Calculated properties

reaction IrCl(CO)3(g) + 1/2 SiH(CH3)3(g) → Ir(s) + 1/2 SiCl(CH3)3(g) + 3 CO(g) + 1/2 HCl(g); RPBE//rev-vdW-DF2 (remark: this method missed its lab check, putting depositions too far uphill); ΔE$_{el}$ for the reaction 1.59 eV; reaction free energy at 200 °C with each gas at 1 bar -0.16 eV; reaction free energy at 300 °C with each gas at 1 bar -0.49 eV; reaction free energy at 400 °C with each gas at 1 bar -0.81 eV